Calculated properties

Q: What does r2SCAN+rVV10 give for Bi2GeO5 in Cmc2_1?
A: The ρ is 8.26 g/cm^3, the decomposition energy (negative if stable) is -1 meV atom⁻¹ and the E_coh is 4.52 eV per atom.

Task: estimate the r2SCAN+rVV10 result for AgZnGaTe3 in Cm.
Answer: ρ 5.87 g/cm^3, decomposition energy (negative if stable) 17 meV atom⁻¹ and E_coh 2.93 eV per atom

Task: estimate the r2SCAN+rVV10 result for the KCaPt6B2 (11-23) surface in P6/mmm.
Answer: specific surface energy 1.56 J m⁻²

Task: estimate the HSE06 result for scandium oxyiodide (ScOI) in Pmmn.
Answer: calculated electronic band gap 3.13 eV

Task: estimate the the study of adsorption in HSE06 (starting from r2SCAN's structures) result for the orthorhombic lanthanum scandate (100) surface.
Answer: ΔE_F* (HSE06) 0.42 eV

Task: estimate the r2SCAN result for the (131) surface of Hf6C5N in C2/m.
Answer: specific surface energy 1.80 J m⁻²

Task: estimate the r2SCAN+rVV10 result for Cd3InSbTe3 in R3m.
Answer: magnetic moment per atom 0.00 μB/atom

Task: estimate the r2SCAN+rVV10 result for Ag2MgSnTe4 in I-4.
Answer: G 13 GPa and Young's modulus 34 GPa